RPBE ΔSCF on r²SCAN+rVV10 geometries run on adsorbate-free Cu(111), N atom (bonded to 2 C and Si, and to Cu of the surface) of intact adsorbed trimethyl(pyrrolidino)silane, 0.67 nm⁻² coverage (remark: its lab check passed, but had no case like this) finished: N 1s BE (vs. E_F, one-point calibration to experiment) = 398.61 eV
HSE06 ΔSCF run on SiO2 on the polar faces of 4H-SiC, added N atom (bonded to 3 Si at 1.78 to 1.97 Å; 0.3 Å into the amorphous SiO2 from the interface at the Si face (0001) of 4H-SiC) at a C dangling bond (backed by three Si, a C adatom over a second-layer C) with N in place of the C (charge -1; spin moment 1 μB; 0.3 Å into the amorphous SiO2 from the interface at the Si face (0001) of 4H-SiC) in a stack (remark: atoms' shifts narrowly missed their lab check; one small model of the interface; the mean of any spin-split line; its carriers may lie in a trap of the stack's own; atoms move off their sites) finished: N 1s XPS peak position in binding energy (4H-SiC VBM at zero, calibrated to one measured peak) = 393.81 eV
r²SCAN ΔSCF on r²SCAN+rVV10 geometries run on (111) surface of TiN with a full NH overlayer where the next nitrogen layer would lie, surface N atom (bonded to H and 3 Ti, and to Al of the adsorbate; 0.2 Å above the adsorbate-free surface's top heavy atom) beside the adsorbed product of the step N-H* + AlCl3 → N-AlCl2* + HCl, 1.08 nm⁻² coverage (remark: its lab check passed, but had no case like this; an idealized termination; the product may have lower forms) finished: N 1s BE (vs. E_F, one-point calibration to experiment) = 397.28 eV, N 1s binding energy shift relative to the substrate peak = 0.06 eV, initial-state contribution to the N 1s core-level shift relative to the substrate peak = -0.67 eV, final-state relaxation term in BE(N 1s) − BE(substrate N 1s) = 0.73 eV
PBEsol ΔSCF on r²SCAN+rVV10 geometries run on β-Si3N4(0001) (6.0 NH2/nm², 6.0 NH/nm²), N atom (in C4H12N2Si; bonded to 2 C and Si; N-C 1.45 Å, N-Si 1.71 Å) of the adsorbed product of the step N-SiH(NMe2)2* + H → N-SiH(NMe2)(NMeCH2)* + H2 (earlier: SiH(NMe2)3 binds at N-H and loses NMe2 as HNMe2), 0.67 nm⁻² coverage (remark: its lab check passed, but had no case like this; the product may have lower forms) finished: N 1s binding energy (referenced to the vacuum level of the adsorbate-free surface, calibrated to one measured line) = 402.82 eV, N 1s binding energy shift relative to the substrate peak = 2.27 eV
PBEsol ΔSCF on r²SCAN+rVV10 geometries run on (101) surface of α-cristobalite SiO2 with a single-silanol density of 4.9 nm⁻², N atom (in CH6AlN2; bonded to 2 H and N, and to Si of the surface) of the adsorbed product of the step O-AlMe2* + N2H4 → O-AlMe(NHNH2)* + CH4 (earlier: AlMe3 monomer binds at O-H and loses Me as CH4), 0.61 nm⁻² coverage (remark: its lab check passed, but had no case like this; the product may have lower forms) finished: N 1s binding energy (referenced to the vacuum level of the adsorbate-free surface, calibrated to one measured line) = 407.14 eV
HSE06 ΔSCF on r²SCAN+rVV10 geometries run on hydroxylated m-ZrO2(-111) at a bridging OH coverage of 4.5 nm⁻², N atom (in C4H11N2Zr; bonded to 2 C and Zr) of the adsorbed product of the step O-Zr(NMe2)3* → O-Zr(NMe2)(NMeCH2)* + HNMe2 (earlier: Zr(NMe2)4 binds at O-H and loses NMe2 as HNMe2), 0.75 nm⁻² coverage (remark: its lab check passed, but had no case like this; the product may have lower forms) finished: N 1s binding energy (referenced to the vacuum level of the adsorbate-free surface, calibrated to one measured line) = 401.95 eV
r²SCAN ΔSCF on r²SCAN+rVV10 geometries run on (-111)-oriented monoclinic HfO2 after surface hydroxylation (2.3 × 10¹⁴ terminal and 2.3 × 10¹⁴ bridging OH groups/cm²), N atom (bonded to 2 C and Sn; N-C 1.44 to 1.45 Å, N-Sn 2.08 Å) of intact adsorbed Sn(NMe2)4, 0.76 nm⁻² coverage (remark: its lab check passed, but had no case like this; at best metastable, as a reacted form is lower) finished: N 1s binding energy (referenced to the vacuum level of the adsorbate-free surface, calibrated to one measured line) = 402.33 eV
r²SCAN ΔSCF on r²SCAN+rVV10 geometries run on clean β-Ga2O3(010) surface, N atom (in C4H12N2Si; bonded to 2 C and Si) of reacted SiH(NMe2)3 (split into C4H12N2Si (on Ga and O), H (on Ga) and C2H6N (on Ga)), 0.73 nm⁻² coverage (remark: its lab check passed, but had no case like this; the surface is metastable, as it has a lower form; other products may be lower) finished: N 1s binding energy (referenced to the vacuum level of the adsorbate-free surface, calibrated to one measured line) = 404.57 eV
HSE06 ΔSCF on r²SCAN+rVV10 geometries run on bare AlN(10-10), surface N atom (bonded to 3 Al, and to Al of the adsorbate; 0.1 Å above the adsorbate-free surface's top heavy atom) beside reacted AlMe2(OiPr) (split into C4H10AlO (on Al and N) and CH3 (on Al)), coverage 0.59 per nm² (remark: its lab check passed, but had no case like this; other products may be lower) finished: N 1s binding energy (referenced to the vacuum level of the adsorbate-free surface, calibrated to one measured line) = 401.58 eV, N 1s binding energy shift relative to the substrate peak = 0.46 eV
PBEsol ΔSCF on r²SCAN+rVV10 geometries run on wurtzite (B4) ZnO with a bare (10-10) surface, N atom (in C4H13N2Si; bonded to 2 C and Si, and to Zn of the surface) of the adsorbed product of the step SiH(NMe2)3 → SiH(NMe2)2* + NMe2*, 0.75 nm⁻² coverage (remark: its lab check passed, but had no case like this; the product may have lower forms) finished: N 1s binding energy (referenced to the vacuum level of the adsorbate-free surface, calibrated to one measured line) = 405.10 eV
PBEsol ΔSCF on r²SCAN+rVV10 geometries run on Ir(111) surface with a 1/4 ML (2×2) oxygen overlayer in fcc hollow sites, N atom (in C2H7NSi; bonded to 2 C and Si, and to Ir of the surface) of reacted SiH3(NMe2) (split into C2H7NSi (on Ir and O), H (on Ir) and OH (with O from the slab, with no bond to the surface)), 0.98 nm⁻² coverage (remark: its lab check passed, but had no case like this; other products may be lower) finished: N 1s BE (vs. E_F, one-point calibration to experiment) = 398.81 eV
HSE06 ΔSCF on r²SCAN+rVV10 geometries run on NH2/H-terminated GaN(10-10) (one NH2 on each top-layer Ga, one H on each top-layer N), surface N atom (bonded to 3 H and Ga; donating an H bond to Br, donating an H bond to N; 0.1 Å above the adsorbate-free surface's top heavy atom) beside reacted HBr (split into Br (with no bond to the surface) and H (on N)), 1.01 nm⁻² coverage (remark: its lab check passed, but had no case like this; other products may be lower) finished: N 1s binding energy (referenced to the vacuum level of the adsorbate-free surface, calibrated to one measured line) = 404.21 eV, N 1s binding energy shift relative to the substrate peak = 3.03 eV
HSE06 ΔSCF on r²SCAN+rVV10 geometries run on hydroxylated hexagonal La2O3(0001) with a surface OH concentration of 10.0 × 10¹⁴ cm⁻², N atom (in C7H12HfNO; bonded to 2 C and Hf, and to La of the surface) of the adsorbed product of the step O-Hf(C5H5)(NMe2)2* + H2O → O-Hf(C5H5)(NMe2)(OH)* + HNMe2 (earlier: HfCp(NMe2)3 binds at O-H and loses NMe2 as HNMe2), 0.83 nm⁻² coverage (remark: its lab check passed, but had no case like this; one of several forms of this termination; the surface is metastable, as it has a lower form; the product may have lower forms; a little less sure, as it converged slowly) finished: N 1s binding energy (referenced to the vacuum level of the adsorbate-free surface, calibrated to one measured line) = 401.34 eV